At the r²SCAN ΔSCF on r²SCAN+rVV10 geometries level, a surface Ru atom (bonded to 9 Ru, and to Cl of the adsorbate; 1.2 Å below the adsorbate-free surface's top heavy atom; one of 2 alike) beside intact adsorbed MoO2Cl2 on O(2×2)/Ru(0001) surface with hcp-site O at 1/4 ML coverage (coverage 0.99 per nm²) (remark: its lab check passed, but had no case like this; at best metastable, as a reacted form is lower) shows a Ru 3d5/2 BE (vs. E_F, one-point calibration to experiment) of 279.70 eV, a Ru 3d5/2 CLS relative to the substrate component of -0.30 eV, an initial-state component of the Ru 3d5/2 binding energy shift with respect to the substrate line of -0.27 eV and a final-state term of ΔE_B(Ru 3d5/2) relative to the substrate peak of -0.03 eV.